{"compound": "beta-Ga2O3", "space_group": "C2/m", "system": "N on O's site next to S on O's site, charge 0, spin 1/2, on the O site with 3 Ga at a mean 1.91 Å and the O site with 3 Ga at a mean 1.87 Å, about C1 symmetry, nucleus: S with 3 Ga at 2.19 to 2.28 Å, part of the defect, 3.21 Å from the atom with the most spin", "method": "r²SCAN on HSE06 geometries", "remark": "this charge is never the stable one; the sign means little, as η is near 1", "³³S nuclear quadrupole coupling constant [MHz]": 7.43}
{"compound": "diamond cubic silicon", "system": "substitutional sulfur next to substitutional arsenic, charge 0, spin 1/2, about Cs symmetry, nucleus: S with 3 Si at 2.28 to 2.31 Å, part of the defect, 2.3 Å from the atom with the most spin", "method": "DD-PBE0 on HSE06 geometries", "remark": "the cell is far too small for this state", "³³S nuclear quadrupole coupling constant [MHz]": 29.4, "net spin within the atom's Voronoi cell [electrons]": 0.029}
{"compound": "C", "space_group": "Fd-3m", "system": "N on C's site next to S on C's site, charge 0, spin 1/2, about Cs symmetry, nucleus: S with 3 C at 1.67 to 1.77 Å, part of the defect and with the most spin", "method": "HSE06", "remark": "this charge is never the stable one", "³³S nuclear quadrupole coupling constant [MHz]": 33.4, "electric field gradient asymmetry parameter": 0.54, "net spin within the atom's Voronoi cell [electrons]": 0.273, "l = 0 projected spin population in the atom's PAW sphere [electrons]": 0.004, "atomic p spin population ρ_p (PAW sphere) [electrons]": 0.107, "integrated d spin density inside the atomic PAW sphere [electrons]": 0.090}
{"compound": "cubic gallium(III) arsenide", "system": "vacant gallium site next to a sulfur atom occupying an arsenic lattice site, charge 0, spin 1, about Cs symmetry, nucleus: S with 3 Ga at 2.37 Å, part of the defect, 4.01 Å from the atom with the most spin", "method": "HSE06", "remark": "the ground state is unsure", "³³S nuclear quadrupole coupling constant [MHz]": 19.3, "electric field gradient asymmetry parameter": 0.04, "net spin within the atom's Voronoi cell [electrons]": 0.009, "atomic p spin population ρ_p (PAW sphere) [electrons]": 0.005}
{"compound": "cubic boron nitride", "system": "vacant nitrogen site next to a sulfur atom occupying a nitrogen lattice site, charge +1, spin 1/2, about Cs symmetry, nucleus: S with 4 B at 1.79 to 1.87 Å, part of the defect, 2.95 Å from the atom with the most spin", "method": "r²SCAN on HSE06 geometries", "remark": "a lower, rearranged state exists", "³³S nuclear quadrupole coupling constant [MHz]": -4.02, "net spin within the atom's Voronoi cell [electrons]": 0.015}